Simulation summary

* body-centered cubic molybdenum, -1.6% (110) biaxial strain: r2SCAN density 10.39 g/cm³, mean distance to the nearest neighbour 2.685 Å, shortest distance from Mo to its first shell of neighbours 2.685 Å, longest distance from Mo to its first shell of neighbours 2.738 Å, strain normal to the (110) plane 1.330 % [lab value: unstrained Mo (Im-3m): density = 10.28 g/cm³]
* tetragonal FeGa₂Te₄ (space group P4̄2m): r2SCAN (remark: not the ground state) density 5.447 g/cm³, mean distance to the nearest neighbour 2.636 Å, lattice constant a 5.916 Å, lattice constant c 6.148 Å, mean distance from the Te site to its 3 nearest neighbours 2.642 Å
* Rb2TaSBr5 (space group I4mm): r2SCAN density 4.413 g/cm³, mean distance to the nearest neighbour 2.758 Å, lattice constant a 7.379 Å, lattice constant c 10.83 Å, mean distance from the Rb site to its 12 nearest neighbours 3.739 Å
* trigonal TiAs₂O₆F₂ (space group P3̄m1): HSE06+D3 density 3.517 g/cm³, mean distance to the nearest neighbour 1.686 Å, lattice constant a 5.466 Å, mean distance from As to its 4 nearest neighbours 1.665 Å
* tetragonal La₂NiInC (space group P4/mmm): r2SCAN density 6.810 g/cm³, mean distance to the nearest neighbour 2.508 Å, lattice constant a 5.561 Å, lattice constant c 3.653 Å, mean distance from the In site to its 22 nearest neighbours 3.833 Å
* monoclinic ZnAl₂Se₂S₂ (space group P2): r2SCAN density 3.640 g/cm³, mean distance to the nearest neighbour 2.322 Å, lattice constant a 5.329 Å, lattice constant b 5.289 Å, lattice constant c 5.528 Å, β of the conventional cell 91.33 °
* Pb2AlTaO6 (space group Fm-3m), -1% biaxial strain in the (001) plane: HSE06 density 10.01 g/cm³, mean distance to the nearest neighbour 2.090 Å, shortest distance from O to its first shell of neighbours 1.903 Å, longest distance from O to its first shell of neighbours 1.997 Å, strain normal to the (001) plane 1.006 %
* Ca4PCl5 (space group C2/m): PBEsol density 2.288 g/cm³, mean distance to the nearest neighbour 2.760 Å, lattice constant a 17.34 Å, lattice constant b 4.058 Å, lattice constant c 7.919 Å, β of the conventional cell 106.2 °
* hexagonal close-packed rubidium: r2SCAN density 1.486 g/cm³, mean distance to the nearest neighbour 5.128 Å, lattice constant a 5.128 Å, shortest distance from Rb to another atom 5.128 Å [lab value: Rb (bcc, Im-3m): density = 1.5 g/cm³]
* orthorhombic RhAl₃ (space group Pmmn): r2SCAN density 5.346 g/cm³, mean distance to the nearest neighbour 2.625 Å, lattice constant a 4.535 Å, lattice constant b 5.318 Å, lattice constant c 4.736 Å, shortest distance from Rh to another atom 2.630 Å
* trigonal Cs₆Te₂SeS (space group P3): HSE06 density 4.014 g/cm³, mean distance to the nearest neighbour 3.374 Å, lattice constant a 9.629 Å, lattice constant c 5.995 Å, mean distance from the Cs site to its first shell of neighbours 4.138 Å
* L12 Ni3Co (space group Pm-3m): r2SCAN (remark: doubtful: the cells may be in different spin or electronic states, so their differences needn't come from the stated change) density 9.194 g/cm³, mean distance to the nearest neighbour 2.467 Å, shortest distance from Co to its first shell of neighbours 2.467 Å